DFT results

dissociation of adsorbed CH2CHCHC into adsorbed CHCHCHC and H on Mo/Si-terminated tetragonal MoSi2(110); RPBE//rev-vdW-DF2 (remark: not checked against measurements); reaction energy at infinite separation of the adsorbed species: 0.29 eV
dissociation of adsorbed CCH2CHCCCHCHC into adsorbed CCHCHCCCHCHC and H on Ir(100); rev-vdW-DF2 (remark: not checked against measurements); reaction energy at infinite separation of the adsorbed species: -0.18 eV
reaction Ni(tmeda)(C2H5)Cl* + H* → Ni(tmeda)Cl* + C2H6* on Al-terminated NiAl(100), tmeda: tetramethylethylenediamine; r2SCAN+rVV10//rev-vdW-DF2 (remark: this method puts whole depositions too far uphill; a bond is so stretched that an adsorbate may be little more than its pieces; a pose with a barely broken bond is lower); reaction energy at infinite separation of the adsorbed species: -2.00 eV
otherwise hydrogen-covered (110) surface of silicon, reaction Ga(CH3)2* + H* → GaCH3* + CH4(g) (elimination from an adsorbed fragment; the group's CH3 leaves with the other site's H, and its Ga atom bonds to that site) at two bonded surface atoms (Si-Ga(CH3)2 and Si-H), periodic cell with a 1.25 nm² cross section; r2SCAN+rVV10 (remark: not checked against measurements); reaction energy ΔE with the products at infinite separation: 0.97 eV; reaction energy to the adsorbed products, before desorption: 0.81 eV; gaseous product desorption energy: 0.16 eV
reaction CH3NC* → CH3N* + C* on Sc/Si-terminated ScSi(010) (axes c < a < b); optB88-vdW//rev-vdW-DF2 (remark: not checked against measurements); reaction energy at infinite separation of the adsorbed species: 0.54 eV
NiSi(010) surface step CH3CH(CH2)NCHCH(ad) → CH3CH(CH)NCHCH(ad) + H(ad) (Ni/Si-terminated, cell edges b < a < c); RPBE//rev-vdW-DF2 (remark: not checked against measurements); reaction energy at infinite separation of the adsorbed species: 0.63 eV
SiCl3F* dissociation to SiCl3* + F* over Si-terminated HfSi(210) (lattice constants b < c < a); r2SCAN+rVV10//rev-vdW-DF2 (remark: not checked against measurements); reaction energy at infinite separation of the adsorbed species: -1.63 eV
the reaction CH3OH* + I* → CH3O* + HI* on Mo(111); optB88-vdW//rev-vdW-DF2 (remark: not checked against measurements); reaction energy at infinite separation of the adsorbed species: 1.32 eV
reaction Zr(CH3CH(CH2)CH3)F3* → ZrF3* + CH3CH(CH2)CH3* on Al-terminated D023-ZrAl3(110); r2SCAN+rVV10//rev-vdW-DF2 (remark: this method puts whole depositions too far uphill); reaction energy at infinite separation of the adsorbed species: 0.66 eV
reaction Ta(NH3)Cp(CO)3* → TaCp(CO)3* + NH3* on N-terminated ε-TaN(10-11); rev-vdW-DF2 (remark: this method puts whole depositions too far uphill); reaction energy at infinite separation of the adsorbed species: -1.46 eV
a-SiO2 surface, OH coverage 4.1 nm⁻², reaction O-H* + O-Cu(dmap)* → (O)2Cu* + Hdmap (later ligand exchange; following O-H* + Cu(dmap)2 → O-Cu(dmap)* + Hdmap; the grafted Cu is bonded to one O of the surface; dmap = 1-dimethylamino-2-propoxo), 1.45 nm² slab cell; HSE06-D3(BJ)//r2SCAN+rVV10 (remark: not checked against measurements; one patch of a glass that a learned potential made); E_rxn to the isolated products, best site sampled: 2.38 eV
bare GaSb(110), etch step (*Sb)2(*SbBr)GaBr → the surface without it + GaBr(g) (GaBr leaving; once the site has reacted with 1 Br2), 1.58 nm² cell; RPBE//r2SCAN+rVV10 (remark: not checked against measurements); ΔE_rxn (to separated products): 0.87 eV; E_des of the gaseous product: 0.43 eV
otherwise H-covered Si(110), reaction I* + H* → HI(g) (recombinative desorption) at two top atoms that face each other across a trough (Ge-I and Ge-H), 1.25 nm² cell; HSE06-D3(BJ)//r2SCAN+rVV10 (remark: not checked against measurements); reaction energy with products at infinite separation: 2.83 eV
the reaction COOH* → CO* + OH* on Al/Cu-terminated θ-CuAl2(101); RPBE//rev-vdW-DF2 (remark: not checked against measurements); reaction energy at infinite separation of the adsorbed species: -0.22 eV
CH3N(CH3)CH2CH2NCH3* → CH3N(CH3)CH2CH2NCH2* + H* on the Al-terminated Ni2Al3(10-11) surface; RPBE//rev-vdW-DF2 (remark: not checked against measurements); reaction energy at infinite separation of the adsorbed species: -0.09 eV
the reaction ZrF4* + SiH3* → ZrF3* + SiH3F* on Si-terminated ZrSi2(021) (axes c < a < b); optB88-vdW//rev-vdW-DF2 (remark: this method puts whole depositions too far uphill); reaction energy at infinite separation of the adsorbed species: 0.86 eV
the reaction N2O* → N2* + O* on Ru(0001) precovered with 1.9 (Cp) per nm², 1.59 nm² cell; RPBE//rev-vdW-DF2 (remark: not checked against measurements); reaction energy at infinite separation of the adsorbed species: -2.72 eV
SiH2OC(CH3)(CHC(CH3)(O))(ads) → acac(ads) + SiH2(ads) on CoSi2(110) (Co/Si-terminated), acac: acetylacetonate; RPBE//rev-vdW-DF2 (remark: not checked against measurements); reaction energy at infinite separation of the adsorbed species: 0.01 eV
the reaction CF3* → CF2* + F* on Pt(111); RPBE//rev-vdW-DF2 (remark: not checked against measurements); reaction energy at infinite separation of the adsorbed species: 0.75 eV
reaction H2* → 2 H* on Al-terminated RuAl(100) precovered with 14.9 Al per nm², simulation cell of 1.07 nm² in the surface plane; optB88-vdW//rev-vdW-DF2 (remark: not checked against measurements; the layer is metastable); reaction energy at infinite separation of the adsorbed species: -0.28 eV
reaction NiH(tmeda)Cl* → Ni(tmeda)Cl* + H* on Ni(111), tmeda: tetramethylethylenediamine; rev-vdW-DF2 (remark: this method puts whole depositions too far uphill); reaction energy at infinite separation of the adsorbed species: 0.06 eV
amorphous HfSiO4, reaction Si-O + CH3OH → Si-OCH3 + H-O of one molecule with one Si-O bond, at one 1.6 Å bond picked for a low transition state, with the attacked Si bonded to 4 O, and the leaving O to 1 Si and 1 Hf at an angle of 151° to the bond; PBE0-D3(BJ) on r2SCAN+rVV10 geometries (remark: the same calculation in r2SCAN+rVV10 missed its lab check on reaction energies; a learned potential made the glass; other bonds change too; the search is unsure in glasses with a metal; the attacked bond doesn't fully break); energy of the product minus that of the free molecule plus the empty glass: -0.30 eV
surface reaction TiI4* + H* ⟶ TiI3* + HI* on the Si/Ti-terminated Ti5Si3(0001) slab; r2SCAN+rVV10//rev-vdW-DF2 (remark: this method puts whole depositions too far uphill; run without spin, with rev-vdW-DF2's change with spin added; the program warned about an electronic state); reaction energy at infinite separation of the adsorbed species: 1.37 eV
AlN(0001) with H background coverage around the reaction site, reaction C2H5* → H* + C2H4(g) (β-hydride elimination; the group's β H atom goes to a surface Al atom that is two bonds from its site) at two neighbouring top atoms (Al-C2H5 and Al-H), H coverage of 3/4 monolayer, surface supercell of 1.00 nm²; rev-vdW-DF2//r2SCAN+rVV10 (remark: not checked against measurements); reaction energy with products at infinite separation: 1.87 eV; reaction energy to the adsorbed products, before desorption: 0.90 eV; product desorption energy: 0.97 eV
reaction SiF4* → SiF3* + F* on Si-terminated MnP-type RhSi(011) (axes b < a < c) precovered with 15.2 Si per nm², simulation cell of 1.58 nm² in the surface plane; optB88-vdW//rev-vdW-DF2 (remark: not checked against measurements); reaction energy at infinite separation of the adsorbed species: -0.65 eV
borophosphosilicate glass with three B and two P to 14 Si (modelled as Si28B6P4O75), reaction P=O + HCl → P(Cl)-OH of one molecule with one P=O bond, lowest found in a search over such bonds; r2SCAN+rVV10 (remark: this method missed its lab check on reaction energies; the glass is a bond-switching model); energy of the product minus that of the free molecule plus the empty glass: 0.26 eV
Ge(100)-(2×1), with one H on each dimer atom, etch step (*Ge)2GeBr2 + Br(g) → (*Ge)GeBr3 + *Ge• (Br• breaking the Ge-Ge back bond; once the site has reacted with 1 HBr), 1.28 nm² cell; rev-vdW-DF2//r2SCAN+rVV10 (remark: not checked against measurements; the path was followed in a higher electronic state; without the halogen atom's spin-orbit coupling); reaction energy with the separated reactants as the zero of energy: -1.42 eV
monoclinic HfO2(-111) ALD starting surface with 2.3 terminal hydroxyls and 2.3 bridging hydroxyls (OH) per nm², reaction O-H* + O-Zr(NMe2)3* → (O)2Zr(NMe2)2* + HNMe2 (later ligand exchange; following O-H* + Zr(NMe2)4 → O-Zr(NMe2)3* + HNMe2; the grafted Zr is bonded to two O of the surface), 1.31 nm² slab cell; ωB97M-V//r2SCAN+rVV10 (remark: not checked against measurements; other bonds change too); reaction energy with products at infinite separation: 2.17 eV; reaction energy to the adsorbed products, before desorption: 0.53 eV; product desorption energy: 1.64 eV
SiBrN(CH3)2* dissociation to SiN(CH3)2* and Br* on C54-phase TiSi2(131) with mixed Si/Ti termination (indexed with a < b < c); rev-vdW-DF2 (remark: not checked against measurements; a pose with a barely broken bond is lower); reaction energy at infinite separation of the adsorbed species: -1.21 eV
borosilicate glass with four B to 15 Si (modelled as Si30B8O72), reaction Si-O + HCl → Si-Cl + H-O of one molecule with one Si-O bond, lowest found in a search over such bonds; r2SCAN on r2SCAN+rVV10 geometries (remark: the same calculation in r2SCAN+rVV10 missed its lab check on reaction energies; the glass is a bond-switching model); energy of the product minus that of the free molecule plus the empty glass: -0.10 eV
amorphous phase of Ta3N5, reaction Ta-N + HBr → Ta-Br + H-N of one molecule with one Ta-N bond, on average for 3 bonds taken as representative; r2SCAN+rVV10 (remark: this method missed its lab check on reaction energies; a learned potential made the glass; the search is unsure in glasses with a metal; many such bonds gave no path; at some sites the attacked bond doesn't fully break; the energy may include a settling of the glass; at some sites the energy may include a settling of the glass); energy of the product minus that of the free molecule plus the empty glass: 2.23 eV
(-111) surface of monoclinic ZrO2, hydroxylated with 4.5 bridging OH per nm², reaction O-H* + MgCp2 → O-Mg(C5H5)* + CpH (first ligand exchange), periodic cell with a 1.33 nm² cross section; RPBE//r2SCAN+rVV10 (remark: not checked against measurements); final-state energy with the by-product desorbed, referenced to the isolated reactants: 0.18 eV; ΔE_rxn (separated reactants → separated products, best site found): -0.74 eV; E(adsorbed products before desorption) − E(separated reactants): 0.46 eV; gaseous product desorption energy: -0.28 eV